Computed values

crystal	space group	system	theory	result
MgCdO2	R-3m	(10-14) surface	r2SCAN	valence band maximum below the vacuum level 5.13 eV
GaB4As5	I-4	-	r2SCAN	volume per atom 15.2 A^3/atom
Mn2Fe3(112)	C2/c	-	r2SCAN	workfunction 4.17 eV
ScTiP2	R-3m	-	r²SCAN+rVV10	crystallographic density Dx 3.82 g/cm3; energy relative to competing phases 51 meV atom⁻¹; energy of cohesion 5.53 eV atom⁻¹; DOS(EF) 0.53 per eV per atom
WO2(SO4)	P21/c	-	HSE06+D3	theoretical minimum direct energy gap 3.83 eV; theoretical band gap with SOC 3.80 eV; crystallographic density Dx 4.92 g/cm3; energy relative to competing phases 3 meV atom⁻¹
Y3AlBr3	Pm-3m	(100) surface	r2SCAN	r2SCAN-calculated hydrogen adsorption energy ΔE_H -0.32 eV
Mg4W13Ru12	I-43m	nonmagnetic calculation	r2SCAN	volume per atom 15.3 A^3/atom
Mg4Zn3O7	C2/m	hydrogen in an interstitial position	derived from HSE06, and from the study of a defect (r²SCAN, against HSE06's band edges)	energy of formation of singly positively charged hydrogen with the Fermi energy at the hydrogen donor level 3.42 eV
Yb3AsN	Pnma	-	r2SCAN	bulk modulus B0 74 GPa
WMo2C3	P63/mmc	-	r2SCAN	volume per atom 10.6 A^3/atom
Ti4Ru2RhBi2	I4/mmm	-	r2SCAN	modulus of rigidity (G) 31 GPa; modulus of elasticity 80 GPa
Li4CdGe2Te2Se5	Cc	-	an optimally tuned hybrid (PBE-based)	tuned short-range Hartree–Fock exchange fraction 35.7 %; spatial spread of the Wannier orbital on which the hybrid functional is tuned 2.86 Å²